crystal, symmetry, system, theory, remark, result, measured
Al2 As1 Ga1 P2 (010), Imm2, 5.9 Å film, HSE06@PBE, -, conduction band minimum below the vacuum level 4.78 eV, -
Al1 Cu3 (001), Pmmn, 9.0 Å film, PBE, -, surface energy γ 1.29 J/m^2, -
WMoS2Se2, P3m1, "neutral Mo vacancy (next to 3 S and 3 Se), 36-atom cell, from the pure elements", PBE, doubtful: it includes the strain energy of another functional's geometry, formation enthalpy 5.31 eV, -
O6 Sn1 Sr2 Zr1 (100), P4/mbm, 8.7 Å film, PBE, -, surface energy γ 1.03 J/m^2, -
rocksalt PbSe (110), -, 8.8 Å film, HSE06, -, conduction band minimum below the vacuum level 3.37 eV, PbSe (Fm-3m): electron affinity = 4.2 eV
rhombohedral graphite (C), R-3m, "neutral vacancy, under -0.75% of biaxial strain in the (0001) plane, 32-atom cell, from the pure elements", r2SCAN, doubtful: it includes the strain energy of another functional's geometry, formation enthalpy 8.23 eV, "C (graphite, P63/mmc): vacancy formation energy = 7 eV (for C)"
BN, -, sheet, optB86b-vdW, -, conduction band minimum below the vacuum level 1.75 eV, -
As1 Be2 Ca1 P1, C2/m, -, PET-OMat-S (machine-learned potential), -, GH 49.48 GPa; modulus of elasticity (Hill average) 121.3 GPa; frequency of the highest optical mode at Γ in the computed cell 514.5 cm^-1; mixing energy relative to CaBe2P2 and CaBe2As2 in the P-3m1 structure 4.160 meV per atom; polycrystalline Poisson's ratio ν (Hill average) 0.226; longitudinal acoustic velocity (polycrystalline average) 6.597 km s⁻¹, -
Se5 Te3 W4, P3m1, "antimony incorporated on the tellurium sublattice (site 2 of 3), 1 in 9", LDA, doubtful: it includes the strain energy of another functional's geometry, substitution energy E_sub 1.20 eV, -
Cd1 Hg1 Se1 Te1 (11-20), R3m, 6.8 Å film, PET-MAD-S 1.6 (machine-learned potential), -, surface energy γ 0.27 J/m^2, -
Ge1 S2 Sb2 Te2, R3m, "2D sheet, 2 layers", rVV10, -, cleaving energy 0.42 J/m^2, -
Pb1 Se1 Sn1 Te1 (11-20), R3m, 6.6 Å film, HSEsol, -, calculated minimum direct band gap 0.901 eV, -